DFT results

r2SCAN+rVV10 predicts that Ba3 O1 [Cmme] has an electrons per atom (filled shells, Ba 5p) of 5.9, a band centre from the Fermi level (filled shells, Ba 5p) of -14.40 eV, an electrons per atom (filled shells, O 2p) of 5.2 and a band centre from the Fermi level (filled shells, O 2p) of -3.76 eV. DFT-r2SCAN gives LaGe3 [Cmcm] an electrons per atom (filled shells, Ge 4p) of 2.6 and a band centre from the Fermi level (filled shells, Ge 4p) of -2.72 eV. r2SCAN+rVV10 predicts that ordered RbBr0.8Cl0.2 [I4/mmm] has an electrons per atom (filled shells, Rb 4p) of 6.0, a band centre from the valence band top (filled shells, Rb 4p) of -8.68 eV, an electrons per atom (filled shells, Br 4p) of 5.8, a band centre from the valence band top (filled shells, Br 4p) of -0.39 eV, an electrons per atom (filled shells, Cl 3p) of 5.8 and a band centre from the valence band top (filled shells, Cl 3p) of -0.70 eV. DFT-r2SCAN predicts that In2 La8 Pd1 [Immm] has an electrons per atom (filled shells, La 5d) of 2.3, a band centre from the Fermi level (filled shells, La 5d) of -1.20 eV, an electrons per atom (filled shells, La 4f) of 0.1, a band centre from the Fermi level (filled shells, La 4f) of -0.92 eV, an electrons per atom (filled shells, Pd 4d) of 9.1 and a band centre from the Fermi level (filled shells, Pd 4d) of -3.58 eV. DFT-r2SCAN predicts that Au5Sb [Cmmm] has an electrons per atom (filled shells, Au 5d) of 9.7, a band centre from the Fermi level (filled shells, Au 5d) of -4.40 eV, an electrons per atom (filled shells, Sb 5s) of 1.9, a band centre from the Fermi level (filled shells, Sb 5s) of -9.33 eV, an electrons per atom (filled shells, Sb 5p) of 3.4 and a band centre from the Fermi level (filled shells, Sb 5p) of -4.28 eV. r2SCAN+U gives Rb4NaNi3F12 [Im-3m] an electrons per atom (filled shells, Rb 4p) of 6.0, a band centre from the Fermi level (filled shells, Rb 4p) of -7.73 eV, an electrons per atom (filled shells, Ni 3d) of 8.0, a band centre from the Fermi level (filled shells, Ni 3d) of -2.56 eV, an electrons per atom (filled shells, F 2p) of 5.7 and a band centre from the Fermi level (filled shells, F 2p) of -2.62 eV. DFT-r2SCAN gives Nb1 Pd2 Ti1 [P4/mmm] an electrons per atom (filled shells, Ti 3d) of 2.8, a band centre from the Fermi level (filled shells, Ti 3d) of -1.59 eV, an electrons per atom (filled shells, Nb 4d) of 4.3, a band centre from the Fermi level (filled shells, Nb 4d) of -2.14 eV, an electrons per atom (filled shells, Pd 4d) of 9.2 and a band centre from the Fermi level (filled shells, Pd 4d) of -3.79 eV. DFT-r2SCAN predicts that Ca2YInO [P4/mmm] has an electrons per atom (filled shells, O 2p) of 5.2 and a band centre from the Fermi level (filled shells, O 2p) of -5.65 eV. DFT-r2SCAN gives Ba2 Ni1 Zn6 [P-3m1] an electrons per atom (filled shells, Ba 5p) of 6.0, a band centre from the Fermi level (filled shells, Ba 5p) of -13.83 eV, an electrons per atom (filled shells, Ni 3d) of 9.1, a band centre from the Fermi level (filled shells, Ni 3d) of -1.74 eV, an electrons per atom (filled shells, Zn 3d) of 10 and a band centre from the Fermi level (filled shells, Zn 3d) of -7.39 eV. r2SCAN+rVV10 predicts that PON3H6 [P21/c] has an electrons per atom (filled shells, P 3p) of 1.3, a band centre from the valence band top (filled shells, P 3p) of -5.64 eV, an electrons per atom (filled shells, O 2p) of 5.0, a band centre from the valence band top (filled shells, O 2p) of -2.38 eV, an electrons per atom (filled shells, N 2p) of 4.4 and a band centre from the valence band top (filled shells, N 2p) of -4.08 eV. DFT-r2SCAN predicts that F6 K1 Rb2 Sb1 [R3] has an electrons per atom (filled shells, Sb 5p) of 1.2, a band centre from the valence band top (filled shells, Sb 5p) of -4.58 eV, an electrons per atom (filled shells, F 2p) of 5.7 and a band centre from the valence band top (filled shells, F 2p) of -3.31 eV. DFT-r2SCAN predicts that As1 Ga1 N1 Sr2 [P2_1/m] has an electrons per atom (filled shells, Ga 4s) of 1.1, a band centre from the Fermi level (filled shells, Ga 4s) of -7.36 eV, an electrons per atom (filled shells, Ga 4p) of 2.0, a band centre from the Fermi level (filled shells, Ga 4p) of -3.90 eV, an electrons per atom (filled shells, As 4s) of 1.6 and a band centre from the Fermi level (filled shells, As 4s) of -11.27 eV.